First-principles data

r2SCAN+U run on monoclinic nickel iron hafnium oxide (NiFeHfO₅) (Pc, no. 7) finished: volume per atom = 11.1 Å³ per atom
r2SCAN+U run on orthorhombic sodium magnesium molybdenum oxide (Na₂MgMoO₄) (Pmn2₁, no. 31) finished: volume per atom = 12.8 Å³ per atom
r2SCAN+U+rVV10 run on monoclinic lithium nickel oxide (LiNi₃O₆) (C2/m, no. 12) finished: volume per atom = 9.7 Å³ per atom
r2SCAN meta-GGA run on monoclinic Y₂Mn₃Ru₃Al₂B₂ (Cm, no. 8) finished: volume per atom = 15.3 Å³ per atom
r2SCAN meta-GGA run on Li4SrIn4Ge4 (P-3m1) finished: volume per atom = 22.0 Å³ per atom
r2SCAN+rVV10 run on monoclinic bismuth zirconium tin sulfide (Bi₂ZrSnS₆) (P2₁/m, no. 11) finished: volume per atom = 25.4 Å³ per atom
r2SCAN meta-GGA run on trigonal strontium tantalum phosphide (Sr₄TaP) (P3̄m1, no. 164) finished: volume per atom = 44.1 Å³ per atom
r2SCAN+U+rVV10 run on monoclinic tin vanadium oxide (SnV₂O₄) (P2₁/c, no. 14) finished: volume per atom = 12.7 Å³ per atom
r2SCAN meta-GGA run on orthorhombic lanthanum yttrium rhodium oxide (La₂YRhO₆) (Pmn2₁, no. 31) finished: volume per atom = 13.8 Å³ per atom
r2SCAN meta-GGA run on tetragonal chromium zinc germanide (Cr₂ZnGe) (I4/mcm, no. 140) finished: volume per atom = 14.8 Å³ per atom
r2SCAN meta-GGA run on triclinic thorium rhenium osmium boride (Th₂ReOs₇B₈) (P1, no. 1) finished: volume per atom = 12.9 Å³ per atom
BEEF-vdW run on cubic titanium iron nitride (Ti₃Fe₃N) (Fd3̄m, no. 227) finished: volume per atom = 12.3 Å³ per atom
DFT (PBEsol) run on tetragonal intermetallic Nb₂NiPd₉ (I4/mmm, no. 139) finished: volume per atom = 14.6 Å³ per atom
r2SCAN+rVV10 run on Al2Te3 (C2/m), no spin finished: volume per atom = 33.3 Å³ per atom
r2SCAN meta-GGA run on monoclinic barium gallium oxide (Ba₂GaO₃) (P2₁/c, no. 14) finished: volume per atom = 19.4 Å³ per atom
r2SCAN meta-GGA run on LaRh (P63/mmc) finished: volume per atom = 24.8 Å³ per atom